Within WC, SiO2 in P6222 is found to have an energy relative to the Pna21 structure of 6.39 meV/atom.